First-principles data

According to DFT-HSE06, ZrTi2Pt3Si3 [P3m1] has a calculated smallest direct gap of 2.245 eV and a hole mass (harmonic mean over directions) of 0.594 m_e.

According to DFT-HSE06, BaS [P6_3/mmc] has a calculated smallest direct gap of 3.160 eV. When BaS (phase not stated) is measured, the smallest direct gap is 3.94 eV (2 K, at X).

At the HSE12 level, Si3Ge5O16 [P1] (P = 6 GPa) shows a calculated smallest direct gap of 6.872 eV.

According to mTASK, W2MoS4Te2 [Cm] (+1% axial strain in the [010] direction) has a calculated smallest direct gap of 1.690 eV.

According to B1WC, Ba2SnTe3 [C2/c] ((001)-plane biaxial strain: -0.75%) has a calculated smallest direct gap of 2.539 eV.

At the PBE0 level, C3H5N9 [P-1] (P = 3 GPa) shows a calculated smallest direct gap of 5.226 eV.

At the DD-RSH-CAM level, In2Ga3P5 [Imm2] ((100) in-plane biaxial strain of +1.6%, no out-of-plane cell relaxation) shows a calculated smallest direct gap of 1.621 eV. Experimentally, Ga0.6In0.4P (alloy, F-43m) has an optical gap of 1.85 eV (continuous film 3-3.5 nm thick on GaP(111), made by In ion implantation and annealing, optical absorption edge extrapolation).

At the HSE06+D3(BJ) level, C5As4 [R3c] shows a calculated smallest direct gap of 2.735 eV and a hole mass (harmonic mean over directions) of 0.916 m_e.

At the DFT-HSE06 level, In4GaP3As2 [Imm2] ((001)-plane biaxial strain: +2%) shows a calculated smallest direct gap of 0.911 eV, an energy relative to the unstrained cell of 6.629 meV/atom and a mean in-plane stress, positive in tension of 1.957 GPa.

According to evGW@r2SCAN, In2Ga2Te3Se3 [Cm] has a calculated smallest direct gap of 1.271 eV.

At the DFT-HSE06 level, Zr3TiS8 [Cmmm] shows a calculated smallest direct gap of 1.019 eV.

At the HSE06+D3 level, SnPt2S3Se3 [P3m1] (-2.4% biaxial strain in the (0001) plane, other dimensions held) shows a calculated smallest direct gap of 1.687 eV, a hole mass (harmonic mean over directions) of 0.793 m_e, an energy relative to the unstrained cell of 17.93 meV/atom and a mean in-plane stress, positive in tension of -5.764 GPa.